DFT results

Q: What does PBE give for hexagonal tungstic oxide (P6/mmm)?
A: The shear modulus (Hill average) is 112.5 GPa, the Young's modulus (Hill average) is 278.5 GPa, the elastic constant C11 is 372.0 GPa, the elastic constant C12 is 86.88 GPa and the elastic constant C13 is 31.17 GPa.